According to r2SCAN+rVV10, the reaction O-AlMe2* + OH → O-AlMe(OH)* + Me (ligand's substitution by a radical; following O-H* + AlMe3 → O-AlMe2* + CH4; the grafted Al is bonded to one O and one OH of the surface) on α-cristobalite SiO₂(101) with a single-silanol density of 4.9 nm⁻² (simulation cell of area 1.63 nm²) (remark: an electron probably moves on adsorption; the surface has already gained unpaired spins) has a ΔE_ZPE for the forward barrier from the adsorbed state of -0.04 eV and a zero-point correction to the adsorption energy of the unreacted molecule of 0.07 eV.